Q: What does PBEsol give for a neutral Sr monovacancy (site 5 of 5) in Sr14CaMg (space group P4/mmm) (32-atom supercell)?
A: The electronic density of states near the Fermi level (within about 0.4 eV) is 1.323 states/eV per atom.

Q: What does r2SCAN+rVV10 give for Hf2ZrV2Se10 (space group C2/m)?
A: The calculated band-gap energy is 0.00 eV.